- lone W adatom on an Mg-doped W(110) surface (1/4 of top-layer sites substituted): r2SCAN+rVV10 (remark: the added element's arrangement is assumed) ΔE_ex (exchange with a surface atom) -2.189 eV